rev-vdW-DF2//r2SCAN+rVV10 run on fluorinated m-HfO₂(1̄11) with 18.3 F/nm², reaction Hf* + F* + CH3SH(g) → Hf(SCH3)* + HF(g) at a top Hf atom (originally bonded to 6 F; already out on the surface, 6.3 Å from its lattice site), after surface restructuring, in a cell of 1.31 nm² (remark: not checked against measurements; the surface has many rebuilt forms, and lower ones may exist; the surface is metastable, as it has a lower form) finished: ligand-uptake reaction energy = 1.06 eV
RPBE//r2SCAN+rVV10 run on α-AlF3(01-12) with one added AlF3 unit, reaction Al(OiPr)2* + F* + iPrOH(g) → Al(OiPr)3* + HF(g) at the added Al atom (originally bonded to 5 F), 1.92 nm² cell (remark: not checked against measurements) finished: ligand-uptake reaction energy = 1.09 eV
RPBE//r2SCAN+rVV10 run on SnF₄ surface with (001) orientation, reaction Sn* + F* + Zn(C2H5)2(g) → Sn(C2H5)* + ZnF(C2H5)(g) at a top Sn atom (originally bonded to 6 F), 1.65 nm² slab cell (remark: not checked against measurements) finished: ligand-uptake reaction energy = -1.05 eV
HSE06-D3(BJ)//r2SCAN+rVV10 run on NiF₂ surface with (110) orientation, reaction NiI* + F* + HI(g) → NiI2* + HF(g) at a top Ni atom (originally bonded to 5 F), 1.20 nm² slab cell (remark: not checked against measurements) finished: ligand-uptake reaction energy = 0.69 eV
HSE06-D3(BJ)//r2SCAN+rVV10 run on a-Al₂O₃ surface, no adsorbates, reaction Al(OCH3)* + CH3OH(g) → Al(OCH3)2* + H* (on O) at a top Al atom (originally bonded to 3 O), 1.11 nm² slab cell (remark: not checked against measurements; one patch of a glass that a learned potential made) finished: ligand-uptake reaction energy = -1.89 eV
RPBE//r2SCAN+rVV10 run on fluorinated (110) face of rutile-phase SnO₂ carrying 9.3 fluorine atoms per square nanometer, reaction Sn* + pyridine(g) → Sn(py)* (py = pyridine) at a top Sn atom (originally bonded to 5 O and 1 F), 1.29 nm² slab cell (remark: not checked against measurements; a state may be metastable; sensitive to the slab's thickness) finished: ligand-uptake reaction energy = 1.56 eV
r2SCAN+rVV10 run on ZrF₄ (amorphous), reaction ZrH3* + F* + H2(g) → ZrH4* + HF(g) at a top Zr atom (originally bonded to 6 F), 1.39 nm² slab cell (remark: not checked against measurements; one site of one small amorphous model) finished: ligand-uptake reaction energy = 2.11 eV
rev-vdW-DF2//r2SCAN+rVV10 run on GaF₃(011̄2) (5-fold-coordinated site), reaction Ga(acnac)* + F* + Hacnac(g) → Ga(acnac)2* + HF(g) (acnac = 4-iminopent-2-en-2-olate) at a top Ga atom (originally bonded to 5 F), 2.01 nm² slab cell (remark: not checked against measurements; a state may be metastable) finished: ligand-uptake reaction energy = 0.51 eV